First-principles data

According to vdW-DF-cx, a nanosheet of trigonal ZrAsBr (space group No. 156) (2 ML) (remark: doubtful) has an IP of 6.12 eV. According to r²SCAN, the (001) face of orthorhombic caesium triiodide (space group No. 62) (slab thickness = 15.1 Å) has an IP of 6.22 eV. At the HSE level, the (11-20) face of wurtzite Si0.5Ge0.5 (H-capped slab of thickness 11.9 Å) shows a computed band gap Eg of 1.81 eV. As measured, Si0.5Ge0.5 (alloy, amorphous) has an optical gap of 1.43 eV (film, hydrogenated a-Si,Ge:H, about 50 at.% Ge, magnetron sputtered, Tauc plot). At the PET-OMat-S (machine-learned potential) level, the (010) face of monoclinic Sc2AlN3 (space group No. 15) (slab thickness = 9.3 Å) shows a surface energy per unit area of 2.35 J m-2. At the MACE-MPA-0 (machine-learned potential) level, orthorhombic RbCdHg3As3 (space group No. 25) (remark: doubtful: it relaxed to a cell whose proportions differ from the given one's by over 8%) shows a heat of formation of -0.05 eV per atom. At the LDA level, a (100)-oriented film of ordered Sn0.5Ge0.5O2 (film thickness ca. 10 Å, Miller indices {110} in the underlying tetragonal lattice, S substitution at the outermost O positions) shows a vacuum work function of 6.06 eV. At the TPSS level, the (110) face of tiemannite (mercuric selenide) (slab thickness = 11.1 Å) (remark: doubtful: it includes the strain energy of another functional's geometry) shows a surface energy per unit area of 0.12 J m-2. At the PBE0@PBE level, the (100) face of orthorhombic GaB2As3 (space group No. 44) (slab thickness = 7.2 Å) shows a computed band gap Eg of 1.88 eV.